{"compound": "interstitial O in a stack of orthorhombic Hf0.5Zr0.5O2 between W(001) electrodes with 6.0 more O per nm²", "system": "7.1 Å from the electrode's outer plane at interface 1, in the orthorhombic Hf0.5Zr0.5O2, 7.5×10¹³ per cm²", "method": "HSE06", "remark": "one site in one model; the defect moves or rebonds away from this site; includes a wider rearrangement of the stack; a lone defect's would differ; only one void was searched; not checked against measurements", "E_form (EF = electrode Fermi level, μ referenced to molecular O2) [eV]": -3.91}
{"compound": "N vacancy in a TiN(001)-electrode stack of amorphous Ta2O5 holding 5.2 more O per nm²", "system": "at interface 1, in the electrode monolayer next to the oxide, with 5 Ti–defect bonds, 8.6×10¹³ cm⁻²", "method": "r2SCAN", "remark": "one site in one model; not checked against measurements", "E_form (EF = electrode Fermi level, μ referenced to molecular N2) [eV]": 2.55}
{"compound": "N_O in the TiN(001)/m-HfO2(010)/TiN(001) stack", "system": "3-fold Hf-coordinated site in m-HfO2, 7.0 Å from the electrode's outermost plane at interface 1, 9.4×10¹³ cm⁻²", "method": "r2SCAN", "remark": "one site in one model; includes a wider rearrangement of the stack; not checked against measurements", "E_form (EF = electrode Fermi level, μ referenced to molecular N2 and O2) [eV]": 2.19}
{"compound": "interstitial oxygen in an amorphous HfO2 stack between TaN(001) electrodes", "system": "d = 2.1 Å from the electrode's outermost plane, interface 1, 8.0×10¹³ cm^-2", "method": "PBEsol", "remark": "one site in one model; not checked against measurements", "E_form (EF = electrode Fermi level, μ referenced to molecular O2) [eV]": -4.93}
{"compound": "W vacancy in a stack of monoclinic HfO2(010) between W(110) electrodes with 5.6 more O per nm²", "system": "at interface 1 in the electrode's terminating plane, bound to 1 O + 10 W, defect density 9.4×10¹³ per cm²", "method": "LAK", "remark": "one site in one model; not checked against measurements", "formation energy at the electrode's Fermi level (against bcc W) [eV]": 1.01}
{"compound": "chlorine interstitial in an molybdenum(110)/amorphous Al2O3/molybdenum(110) stack", "system": "d = 2.6 Å from the electrode's outermost plane, interface 1, 8.9×10¹³ cm^-2", "method": "r2SCAN", "remark": "one site in one model; not checked against measurements", "E_form (EF = electrode Fermi level, μ referenced to molecular Cl2) [eV]": -1.79}
{"compound": "O_N in an amorphous-ZrO2 stack between TiN(001) electrodes carrying 5.2×10¹⁴ additional O per cm²", "system": "4.3 angstrom beneath interface no. 1 within the electrode, bonding partners 6 Ti, 8.6×10¹³ per square centimetre", "method": "PBEsol", "remark": "one site in one model; not checked against measurements", "E_form (EF = electrode Fermi level, μ referenced to molecular O2 and N2) [eV]": -1.44}
{"compound": "interstitial O in a stack of monoclinic HfO2(010) between Mo(110) electrodes with 5.6 more O per nm²", "system": "at a distance of 10.1 Å from the surface atomic plane of the electrode at interface 1, within monoclinic HfO2, areal concentration 9.4×10¹³ cm⁻²", "method": "r2SCAN", "remark": "one site in one model; the defect moves or rebonds away from this site; includes a wider rearrangement of the stack; a lone defect's would differ; only one void was searched; not checked against measurements", "E_form (EF = electrode Fermi level, μ referenced to molecular O2) [eV]": -1.64}